Simulation summary

r2SCAN+D3(BJ)-ATM predicts that neutral antisite selenium on the arsenic sublattice (Se_As) (site 2 of 2) in Y8As4PSe3 [R-3m] (32 atoms per supercell) has a DOS near E_F (about ±0.4 eV) of 0.304 states/eV per atom.

r2SCAN meta-GGA predicts that a germanium-on-gallium substitution (Ge_Ga) (next to 4 N) in Ga3Al2N4P [Cm] (sublattice concentration 1/9) has a DOS near E_F (about ±0.4 eV) of 0.115 states/eV per atom.

MVS predicts that a neutral missing aluminum atom (v_Al) in CoAl2F9 [P-3m1] (36 atoms per supercell) has a DOS near E_F (about ±0.4 eV) of 0.317 states/eV per atom, a spin polarization near the Fermi level of -89.56 %, a total spin moment per cell of 15 μ_B and a maximum atom-resolved spin moment of 3.510 μ_B.

LDA+SOC predicts that TiNiCu4Al2 [Pmmm] (biaxial ε_∥ = +1% on (010) ≡ {100}_tet) has a DOS near E_F (about ±0.4 eV) of 0.583 states/eV per atom.

optB86b-vdW predicts that Bi substituting for Ta in A15 Ta3Au [Pm-3n] (1 in 24) has a DOS near E_F (about ±0.4 eV) of 0.980 states/eV per atom.

r2SCAN+rVV10 gives Be substituting for Pt in PtTe [R-3m] (1 in 14) a DOS near E_F (about ±0.4 eV) of 0.442 states/eV per atom.

vdW-DF2 predicts that a titanium-on-zirconium substitution (Ti_Zr) in Zr2Pd9Ga [P4/mmm] (sublattice concentration 1/4) has a DOS near E_F (about ±0.4 eV) of 0.352 states/eV per atom.

r2SCAN meta-GGA gives a neutral missing rhodium atom (v_Rh) in LaRuRhAs2 [I-4m2] (25 atoms per supercell) a DOS near E_F (about ±0.4 eV) of 0.514 states/eV per atom.

HSE06 hybrid DFT gives a gallium-on-zinc substitution (Ga_Zn) (site 2 of 4) in Mg3AuZn8 [R3m] (3.12% Ga substitution) a DOS near E_F (about ±0.4 eV) of 0.237 states/eV per atom.

DFT (PBEsol) predicts that neutral antisite indium on the copper sublattice (In_Cu) in CuIn2 [I41/acd] (24 atoms per supercell) has a DOS near E_F (about ±0.4 eV) of 0.313 states/eV per atom.

HSE06 hybrid DFT gives an indium-on-silicon substitution (In_Si) (9-fold site) in ScRh3Si7 [R-3c] (sublattice concentration 1/28) a DOS near E_F (about ±0.4 eV) of 0.064 states/eV per atom.

DFT (PBEsol) gives Fe substituting for V in CsV2S2O [P4/mmm] (1 in 8) a DOS near E_F (about ±0.4 eV) of 0.430 states/eV per atom, a spin polarization near the Fermi level of -24.13 %, a total spin moment per cell of 0.865 μ_B and a maximum atom-resolved spin moment of 2.845 μ_B.

r2SCAN meta-GGA predicts that neutral antisite silicon on the platinum sublattice (Si_Pt) (5-fold site) in Sc2Pt3CuSi4 [P-4m2] (40 atoms per supercell) has a DOS near E_F (about ±0.4 eV) of 0.362 states/eV per atom.

r2SCAN+SOC predicts that V substituting for W (site 3 of 4) in Ta2W3 [P4/mmm] (1 in 24) has a DOS near E_F (about ±0.4 eV) of 0.638 states/eV per atom.

rVV10 gives Pt2Se3Te [P3m1] a DOS near E_F (about ±0.4 eV) of 0.344 states/eV per atom.

DFT (PBEsol) gives a tin-on-antimony substitution (Sn_Sb) (next to 1 Au, 2 Pt and 1 Sb) in Pt3AuSb8 [R-3] (sublattice concentration 1/16) a DOS near E_F (about ±0.4 eV) of 0.268 states/eV per atom.

r2SCAN meta-GGA predicts that an aluminum-on-silicon substitution (Al_Si) in Sc5SiTe4 [I4/m] (sublattice concentration 1/4) has a DOS near E_F (about ±0.4 eV) of 0.514 states/eV per atom.

DFT (PBEsol) predicts that a phosphorus-on-arsenic substitution (P_As) (next to 6 Cr and 3 Pd) in CrPdAs [P-62m] (16.7% P substitution) has a DOS near E_F (about ±0.4 eV) of 0.695 states/eV per atom, a spin polarization near the Fermi level of 28.72 %, a total spin moment per cell of 16.03 μ_B and a maximum atom-resolved spin moment of 2.443 μ_B.

OFR2 predicts that a neutral Hf interstitial in SrHf2N3 [Immm] (30-atom cell) has a DOS near E_F (about ±0.4 eV) of 0.271 states/eV per atom.

MS-B86bl gives Hf2TaIr [P4/mmm] a DOS near E_F (about ±0.4 eV) of 0.843 states/eV per atom.

DFT-LDA predicts that delafossite PdCoO2 (remark: doubtful: the average over energy may be far from the value at the Fermi level itself, and can even change the other way) has a DOS near E_F (about ±0.4 eV) of 0.348 states/eV per atom.

r2SCAN meta-GGA gives Sc3Pt2Ag3 [P31m] a DOS near E_F (about ±0.4 eV) of 0.566 states/eV per atom.

r2SCAN meta-GGA gives Ca2Rh4InGa3 [C222] a DOS near E_F (about ±0.4 eV) of 0.386 states/eV per atom.

DFT (PBEsol) predicts that a titanium-on-vanadium substitution (Ti_V) in V2MoMn [Fm-3m] (6.25% Ti substitution) has a DOS near E_F (about ±0.4 eV) of 0.656 states/eV per atom.